formula	system	functional	remark	ν̃_harm [cm-1]
Si(001)-(2×1) surface terminated with hydrogen except at the reaction site	band of the Si-Si stretch of SiH2 bonded to Cl and Si (mixed with the motion of the slab's own bonds; one mode per cell) at the reacting site after the step SiH2Cl2(g) → SiH2Cl* + Cl* (at the two atoms of one dimer (bare Si and bare Si)), 2.4 nm² supercell	PBEsol	the product may have lower forms	451
amorphous SiO2 surface carrying 4.1 × 10¹⁴ OH/cm²	band of the O-H stretch of weakly hydrogen-bonded OH bonded to Si (one mode per cell) at the reacting site before the step O-H* + HfCl4 → O-HfCl3* + HCl, 1.5 nm² supercell	PBEsol	such values missed their lab check in r2SCAN+rVV10; one small patch, and a learned potential made the glass	3588